{"compound": "Nb2Mn", "space_group": "I4/mmm", "method": "hybrid DFT (HSE06)", "compression modulus [GPa]": 215}
{"compound": "Sc4ZrCu", "space_group": "P4/mmm", "method": "SevenNet-l3i5 (machine-learned potential)", "atomic volume [Å^3/atom]": 22.1}
{"compound": "Ir-Rh-Pt compound IrRhPt10", "space_group": "C2/m", "system": "biaxial ε∥ = +4.5%, (001) plane", "method": "DFT (r2SCAN)", "remark": "doubtful", "strain energy Es [meV per atom]": 40.76}
{"compound": "CuCd2GaTe4", "space_group": "I-4", "method": "PET-MAD-S 1.6 (machine-learned potential)", "enthalpy of formation [eV atom⁻¹]": -0.46}
{"compound": "BaCa2O6Se", "space_group": "R-3", "system": "biaxial ε∥ = +1%, (0001) plane", "method": "hybrid DFT (HSE06)", "atomic volume [Å^3/atom]": 14.4}
{"compound": "Cu2GeSTe3Zn", "space_group": "Cm", "method": "hybrid DFT (HSE06)", "atomic volume [Å^3/atom]": 25.1}
{"compound": "ScAl5N6", "space_group": "P-4m2", "method": "DFT (r2SCAN)", "average electron effective mass [mₑ]": 0.57}
{"compound": "AlCGaLaMn2", "space_group": "P4mm", "method": "DFT (PBEsol)", "remark": "without LO-TO splitting", "highest phonon wavenumber at q = 0 (without LO–TO splitting) [cm^-1]": 550}